Simulation summary

When hole-type charge carriers in 1T-TiS₂ is calculated with r²SCAN + SOC (remark: The undoped crystal's own electrons and holes change the coefficient by 10 μV/K or more up to 10¹⁹ per cm³ at 300 K, up to 10²⁰ at 600 K and up to 10²⁰ at 900 K, and the second set's often at heavier doping and lower temperature too. Those values hang on the gap, and on giving electrons and holes the same relaxation time. r2SCAN usually makes a gap too narrow. HSE06 gives these bands a gap of 0.57 eV), the Seebeck coefficient at 600 K (doping 1e+18 per cm³) is 71 μV/K, the Seebeck coefficient at 600 K (doping 1e+19 per cm³) is 100 μV/K, the Seebeck coefficient at 600 K (doping 1e+20 per cm³) is 186 μV/K and the Seebeck coefficient at 600 K (doping 1e+21 per cm³) is 81 μV/K.
We ran r²SCAN + SOC on CB electrons in luzonite-type Ga₀.₇₅Al₀.₂₅As and found that its Seebeck coefficient at 600 K (doping 1e+18 per cm³) is -408 μV/K, its Seebeck coefficient at 600 K (doping 1e+19 per cm³) is -246 μV/K and its Seebeck coefficient at 600 K (doping 1e+20 per cm³) is -124 μV/K.
We ran HSE06 + SOC on CB electrons in spinel ZnSc₂Se₄ and found that its Seebeck coefficient at 600 K (doping 1e+18 per cm³) is -407 μV/K, its Seebeck coefficient at 600 K (doping 1e+19 per cm³) is -218 μV/K and its Seebeck coefficient at 600 K (doping 1e+20 per cm³) is -77 μV/K.
We ran r²SCAN + SOC on electrons in SrY2Si2S8 (space group Cc) (remark: The electrons are so heavy that they may hop rather than move in bands, which the calculation assumes) and found that its Seebeck coefficient at 600 K (doping 1e+18 per cm³) is -739 μV/K, its Seebeck coefficient at 600 K (doping 1e+19 per cm³) is -541 μV/K, its Seebeck coefficient at 600 K (doping 1e+20 per cm³) is -342 μV/K and its Seebeck coefficient at 600 K (doping 1e+21 per cm³) is -140 μV/K.